Simulation summary

Q: What does transition-state theory on r2SCAN+rVV10 give for the reaction O-H* + HfCp2Cl2 → O-Hf(C5H5)2Cl* + HCl (HfCp2Cl2 = dichlorobis(cyclopentadienyl)hafnium) at a full inhibitor layer of bis(dimethylamino)dimethylsilane (bound by SiMe2(NMe2)2 + H* → SiC4H12N* + C2H7N; 2.1 per nm²) on a-SiO₂ with an OH site density of 4.1 sites/nm² (cell footprint 1.45 nm², gas pressure set to 10 Pa) (remark: not checked against measurements; an unconfirmed saddle; one patch of a glass that a learned potential made; the slab has a lower form; with estimated vibrations)?
A: The Arrhenius activation energy of the reaction from the adsorbed state (250 °C) is 1.60 eV, the log10 of the prefactor of the reaction from the adsorbed state in s⁻¹ (250 °C) is 10.6, the log10 of the rate constant of the reaction from the adsorbed state in s⁻¹ (250 °C) is -4.9, the log10 of the reverse rate constant in s⁻¹ (250 °C) is 11.3 and the log10 of the reaction probability per collision (250 °C) is -15.3.